We ran DFT-LDA on tetragonal Co2Ge2Lu in I4/mmm, #139 and found that its mean density of states in a window of roughly ±0.2 eV centred on EF is 0.637 states/eV per atom.

When CsLiHgF6 in P312 is calculated with DFT (PBEsol), the mean density of states in a window of roughly ±0.2 eV centred on EF is 1.102 states/eV per atom.

When rhombohedral CGaMo2 in R3m, #160 is calculated with HSE12, the mean density of states in a window of roughly ±0.2 eV centred on EF is 0.311 states/eV per atom and the average band velocity magnitude at EF is 6.658 10⁵ m/s.

When the (010) surface plane of orthorhombic CoRu2Sc3 in Cmmm, #65 (19.9 Å slab) is calculated with r2SCAN meta-GGA, the mean density of states in a window of roughly ±0.2 eV centred on EF is 0.646 states/eV per atom.

We ran HSE06 hybrid DFT on rhombohedral Ag3Pt in R-3m, #166 and found that its mean density of states in a window of roughly ±0.2 eV centred on EF is 0.273 states/eV per atom and its average band velocity magnitude at EF is 11.93 10⁵ m/s.

We ran rVV10 on a 2D slab of monoclinic PdS2Se4V2 in C2/m, #12 (1L) and found that its mean density of states in a window of roughly ±0.2 eV centred on EF is 0.267 states/eV per atom.

When the (11-20) surface plane of hexagonal Be2Hf in P6/mmm, #191 (11.3 Å slab) is calculated with DFT (PBEsol), the mean density of states in a window of roughly ±0.2 eV centred on EF is 0.889 states/eV per atom.

When the (100) surface of Sr6InAl in I4/mmm (11.4 Å film) is calculated with DFT (PBEsol), the mean density of states in a window of roughly ±0.2 eV centred on EF is 0.998 states/eV per atom.

We ran rev-vdW-DF2 on the (110) surface plane of tetragonal Al4Ir5Zn in P4/mmm, #123 (8.4 Å slab) and found that its mean density of states in a window of roughly ±0.2 eV centred on EF is 0.516 states/eV per atom.

We ran DFT (PBEsol) on orthorhombic F4LiV in Cmmm, #65 and found that its mean density of states in a window of roughly ±0.2 eV centred on EF is 0.706 states/eV per atom, its DOS spin polarization near EF is 100 % and its largest atomic spin magnetic moment is 1.872 μB.

When the (110) surface plane of monoclinic C2N3Sc8 in C2/m, #12 (5.5 Å slab) is calculated with DFT (PBEsol), the mean density of states in a window of roughly ±0.2 eV centred on EF is 0.980 states/eV per atom.

We ran HSE06 hybrid DFT on Hf2CBi in P63/mmc and found that its mean density of states in a window of roughly ±0.2 eV centred on EF is 0.366 states/eV per atom.

We ran HSE03 on the (0001) surface plane of rhombohedral Mo3Ta4 in R-3m, #166 (19.6 Å slab) and found that its mean density of states in a window of roughly ±0.2 eV centred on EF is 0.691 states/eV per atom.

We ran HSE12s on the (110) surface of Ba5Zn4Ga in P4/mmm (11.3 Å film) and found that its mean density of states in a window of roughly ±0.2 eV centred on EF is 0.760 states/eV per atom.

We ran GAM on tetragonal BaCoSi in P4/nmm, #129 and found that its mean density of states in a window of roughly ±0.2 eV centred on EF is 0.649 states/eV per atom, its DOS spin polarization near EF is -24.81 % and its largest atomic spin magnetic moment is 0.021 μB.

We ran HSE06 hybrid DFT on the (100) surface plane of tetragonal CrMoW in P4/nmm, #129 (6.1 Å slab) and found that its mean density of states in a window of roughly ±0.2 eV centred on EF is 0.580 states/eV per atom.

We ran r2SCAN meta-GGA on the (10-10) surface plane of hexagonal CN2Nb3 in P-62m, #189 (4.4 Å slab) and found that its mean density of states in a window of roughly ±0.2 eV centred on EF is 0.751 states/eV per atom.

When the (100) surface plane of monoclinic InIr in C2/m, #12 (12.0 Å slab) is calculated with MS-PBEl (remark: doubtful: the cells may differ in a second way, such as a distortion that only some of them made, so their differences needn't come from the stated change), the mean density of states in a window of roughly ±0.2 eV centred on EF is 0.628 states/eV per atom.

When the (110) surface plane of tetragonal Al4CoCu3 in P4/mmm, #123 (6.2 Å slab) is calculated with r2SCAN meta-GGA, the mean density of states in a window of roughly ±0.2 eV centred on EF is 0.255 states/eV per atom, the DOS spin polarization near EF is -3.21 % and the largest atomic spin magnetic moment is 1.234 μB.

We ran r2SCAN meta-GGA on the (100) surface plane of tetragonal NiSi3Sr in I4mm, #107 (8.3 Å slab) (remark: doubtful) and found that its mean density of states in a window of roughly ±0.2 eV centred on EF is 0.401 states/eV per atom.

We ran r2SCAN meta-GGA on the (10-10) surface plane of hexagonal AlMn3Nb2 in P6_3/mmc, #194 (8.3 Å slab) (remark: doubtful) and found that its mean density of states in a window of roughly ±0.2 eV centred on EF is 0.927 states/eV per atom, its DOS spin polarization near EF is 7.57 % and its largest atomic spin magnetic moment is 3.675 μB.

We ran DFT-LDA on MnFe2Ni3 in P4/mmm and found that its mean density of states in a window of roughly ±0.2 eV centred on EF is 1.122 states/eV per atom, its DOS spin polarization near EF is 16.01 % and its largest atomic spin magnetic moment is 2.399 μB.

When tetragonal GaRhSr in P4/nmm, #129 is calculated with DFT (PBEsol), the mean density of states in a window of roughly ±0.2 eV centred on EF is 0.317 states/eV per atom, the isotropic shear modulus μ (Hill approximation) is 28.58 GPa, the E_VRH is 69.67 GPa, the elastic stiffness c11 is 108.1 GPa, the elastic stiffness c12 is 37.95 GPa and the elastic stiffness c13 is 22.01 GPa.

When the (010) surface plane of monoclinic Sb5Sc6Te in C2/m, #12 (18.5 Å slab) is calculated with DFT (PBEsol), the mean density of states in a window of roughly ±0.2 eV centred on EF is 0.385 states/eV per atom.